First-principles data

## non-crystalline Ga2O3, one Kr atom, at one cell's bottleneck, in a ring of 5 Ga and 5 O atoms, centred 1.58 Å from the nearest atom of the undisturbed glass, closest contact Kr to Ga 2.58 Å
r²SCAN+rVV10 results
remark: a learned potential made the glass; bonds of the glass change; a lower path may be missing
diffusion jump length λ: 2.5 Å
maximum host-atom displacement between the endpoints of the migration step: 1.0 Å
ΔE‡ for that one hop from the shallower to the deeper site (coarser settings): 0.29 eV
diffusion barrier of that individual hop from its more stable site, with coarser settings: 1.41 eV

## non-crystalline MgAl2O4, one triplet O2 molecule, at one cell's bottleneck, in a ring of 5 Al and 5 O atoms, centred 1.21 Å from the nearest atom of the undisturbed glass, closest contact O to Al 2.15 Å
r²SCAN+rVV10 results
remark: a learned potential made the glass; bonds of the glass change; the search can miss sites where the gas takes an electron or reacts; for the intact gas, which may also react with the glass; the gas is partly an ion, which semilocal DFT favours; a lower path may be missing
diffusion jump length λ: 2.8 Å
maximum host-atom displacement between the endpoints of the migration step: 0.8 Å
ΔE‡ for that one hop from the shallower to the deeper site (coarser settings): 0.23 eV
diffusion barrier of that individual hop from its more stable site, with coarser settings: 0.56 eV

## amorphous SiO_x (x = 1.75) in a supercell of composition Si40O70, one NH3 molecule, at one cell's bottleneck, in a ring of 8 Si and 7 O atoms, centred 2.39 Å from the nearest atom of the undisturbed glass, closest contact H to O 1.98 Å
r²SCAN+rVV10 results
remark: the glass is a bond-switching model
diffusion jump length λ: 3.5 Å
maximum host-atom displacement between the endpoints of the migration step: 0.4 Å
ΔE‡ for that one hop from the shallower to the deeper site (coarser settings): 0.59 eV
diffusion barrier of that individual hop from its more stable site, with coarser settings: 0.90 eV

## amorphous GeS2, one HF molecule, at one cell's bottleneck, centred 3.3 Å from the nearest atom of the undisturbed glass, closest contact H to S 2.70 Å
r²SCAN+rVV10 results
remark: a learned potential made the glass
diffusion jump length λ: 1.1 Å
maximum host-atom displacement between the endpoints of the migration step: 0.2 Å
ΔE‡ for that one hop from the shallower to the deeper site (coarser settings): 0.08 eV
diffusion barrier of that individual hop from its more stable site, with coarser settings: 0.08 eV

## non-crystalline Ta3N5, one He atom, at one cell's bottleneck, in a ring of 4 Ta and 4 N atoms, centred 1.66 Å from the nearest atom of the undisturbed glass, closest contact He to N 1.94 Å
r²SCAN+rVV10 results
remark: a learned potential made the glass
diffusion jump length λ: 3.8 Å
maximum host-atom displacement between the endpoints of the migration step: 0.1 Å
ΔE‡ for that one hop from the shallower to the deeper site (coarser settings): 1.09 eV
diffusion barrier of that individual hop from its more stable site, with coarser settings: 1.67 eV

## non-crystalline SnO2, one H2 molecule, at one cell's bottleneck, in a ring of 4 Sn and 4 O atoms, centred 1.63 Å from the nearest atom of the undisturbed glass, closest contact H to O 1.95 Å
r²SCAN+rVV10 results
remark: a learned potential made the glass; for the intact gas, which may also react with the glass; a lower path may be missing
diffusion jump length λ: 4.7 Å
maximum host-atom displacement between the endpoints of the migration step: 1.2 Å
ΔE‡ for that one hop from the shallower to the deeper site (coarser settings): 0.74 eV
diffusion barrier of that individual hop from its more stable site, with coarser settings: 1.20 eV